First-principles data

Ge1 Lu1 Ti1 (P4/nmm, #129) by r2SCAN meta-GGA => volume 19.9 A^3/atom
Se9 V2 (C2/c, #15) by r2SCAN+rVV10 => volume 24.6 A^3/atom
F8 K1 Pb1 Rb2 (P2/m, #10) by r2SCAN meta-GGA => volume 19.6 A^3/atom
Mo1 Ni2 Pd1 (P4/mmm, #123) by r2SCAN meta-GGA => volume 12.8 A^3/atom
C12H9ClN2O4 (P-1) by r2SCAN+rVV10 => volume 9.7 A^3/atom
Au4 Pd1 Zn3 (I4/mmm, #139) by r2SCAN meta-GGA => volume 15.8 A^3/atom
ScV2Ru3 (P4/mmm) by r2SCAN meta-GGA => volume 14.3 A^3/atom
As2 Rh1 Sr1 (Cmcm, #63) by r2SCAN meta-GGA => volume 21.3 A^3/atom
Cu1 Pt1 Sc2 (P4/mmm, #123) by r2SCAN meta-GGA => volume 17.3 A^3/atom
Ba2HCl2F (P4/nmm) by r2SCAN meta-GGA => volume 23.4 A^3/atom
Sc5Mg (P4/mmm) by r2SCAN meta-GGA => volume 24.8 A^3/atom
Ba3 In4 Sc1 (P4/mmm, #123) by r2SCAN meta-GGA => volume 33.4 A^3/atom
As2 Gd1 Rb3 S8 (C2/c, #15) by r2SCAN+rVV10 => volume 28.5 A^3/atom
Co1 Nb1 O7 Sr3 (P1, #1) by r2SCAN+U => volume 13.6 A^3/atom
RaRh2O6 (P-31m) by r2SCAN meta-GGA => volume 15.2 A^3/atom
B6 Ta1 Y2 (P6/mmm, #191) by r2SCAN meta-GGA => volume 10.9 A^3/atom
Ni3 P2 Y1 (C2/m, #12) by r2SCAN meta-GGA => volume 13.5 A^3/atom
Cu2 Mg1 Zn6 (Immm, #71) by r2SCAN meta-GGA => volume 14.3 A^3/atom
Ga8 Ni3 Y3 (Cm, #8) by r2SCAN meta-GGA => volume 17.2 A^3/atom
KMn3AlO8 (Cm) by r2SCAN+U => volume 10.4 A^3/atom
In1 Ni6 Y12 (Im-3, #204) by r2SCAN meta-GGA => volume 24.3 A^3/atom
NbVW2 (Immm) by r2SCAN meta-GGA => volume 15.7 A^3/atom
Br6 I1 K2 Na1 (P-1, #2) by r2SCAN+rVV10 => volume 32.5 A^3/atom
C15H20O4S (P-1, #2) by r2SCAN+rVV10 => volume 8.6 A^3/atom